[PBEsol] trigonal Ba5V5O14 (barium vanadium oxide) (P-3m1, #164), biaxially strained by +1.5% in the (0001) plane, cell otherwise fixed (remark: doubtful): energy relative to the unstrained structure = 4.416 meV atom⁻¹, mean in-plane normal stress in the tension-positive convention = 3.455 GPa
[MACE-MPA-0+D3(BJ) (machine-learned potential)] monoclinic CaAu2GeS2Se2 (C2, #5), ε_biax = -1.2% in the (100) plane: energy relative to the unstrained structure = 0.726 meV atom⁻¹, mean in-plane normal stress in the tension-positive convention = -0.423 GPa
[rev-vdW-DF2] orthorhombic CdSnO2 (cadmium tin oxide) (Pmn2_1, #31), +1.5% [010] uniaxial strain: energy relative to the unstrained structure = 0.209 meV atom⁻¹, tension-positive uniaxial stress = 0.480 GPa
[MEAM (force field)] L10 NiFe (P4/mmm), +2.25% uniaxial strain along [110], other dimensions held: energy relative to the unstrained structure = 4.058 meV atom⁻¹, tension-positive uniaxial stress = 4.904 GPa
[MACE-MPA-0 (machine-learned potential)] trigonal TaWMo2C4 (tantalum tungsten molybdenum carbide) (P3m1, #156), ε_biax = +2% in the (0001) plane: energy relative to the unstrained structure = 16.57 meV atom⁻¹, mean in-plane normal stress in the tension-positive convention = 12.09 GPa
[SG4] rhombohedral Zr5Si4 (zirconium silicide) (R-3m, #166), ε_biax = +2.25% in the (0001) plane (remark: doubtful): energy relative to the unstrained structure = 4.074 meV atom⁻¹
[MACE-MPA-0 (machine-learned potential)] trigonal Sn3Ge2Si7 (P3m1, #156), ε_biax = -2% in the (11-20) plane: energy relative to the unstrained structure = 7.908 meV atom⁻¹, mean in-plane normal stress in the tension-positive convention = -2.607 GPa
[MACE-MPA-0 (machine-learned potential)] cubic Mn4N (manganese nitride) (Pm-3m, #221), +0.8% [111] uniaxial strain: energy relative to the unstrained structure = 0.484 meV atom⁻¹, tension-positive uniaxial stress = 1.858 GPa